CsHSb2MoO9 [P21/c] by r²SCAN -> CBM effective mass 3.99 mₑ
HfFeMg4 [F-43m] by PBEsol (remark: not the ground state) -> enthalpy of formation 0.51 eV per atom
Ga4Al3NAs6 [R3m] by SevenNet-l3i5+D3(BJ) (machine-learned potential) -> volume 21.0 A^3/atom
BaFeRhO6 [P312], 3 GPa by r2SCAN-L (remark: doubtful) -> volume 13.7 A^3/atom
LiAlTiSe4 [I-4] by SevenNet-l3i5+D3(BJ) (machine-learned potential) -> B_0 29 GPa
Ca3In2O6 [I4/mmm] by PBEsol -> enthalpy of formation -2.22 eV per atom
PbSe2 (lead diselenide) [Pbcn] by PBE0 (remark: doubtful) -> extinction coefficient at 589 nm 0.698
MoNbS4 [Pmmn] by r2SCAN+D3(BJ) -> enthalpy of formation -1.16 eV per atom
FeNi2Co2Pt4 [Cm] by PBEsol+DMFT -> highest long-lived on-site d-electron moment in the paramagnetic (PM) phase 2.672 μB, largest instantaneous d-electron local moment 2.875 μB
IrCu3 [C2/m] by SevenNet-0 (machine-learned potential) -> B_0 175 GPa
C14H24Ge2 [C2/m] by HSE06+D3 -> computed bandgap energy 5.73 eV
BaTi2GaO6 [Cm] by SevenNet-l3i5 (machine-learned potential) -> enthalpy of formation -2.55 eV per atom